Task: estimate the DFT (r2SCAN) result for an O atom (bonded to 2 Ga and 1 Zn; 2.81 Å from the defect) at an O vacancy holding one H (charge -1; as H on metal; the missing O was bonded to 2 In and 1 Zn; nearest metals In at 1.6 Å, In at 1.8 Å, Zn at 2.2 Å, Zn at 2.6 Å and In at 3.4 Å) in InGaZnO4 in a low-density amorphous state at 5.24 g/cm³ (remark: not checked against measurements; a learned potential made the glass; metals trap two of the electrons, and in HSE06 such forms are almost never as stable as charge +1; without the cell's charged background, about 0.2 eV higher per unit of positive charge; with the core hole its sign may differ).
Answer: initial-state O 1s binding-energy shift (relative to its element's mean in the defect-free film) -0.49 eV and initial-state O 1s binding-energy shift (relative to the same atom without the defect) -0.22 eV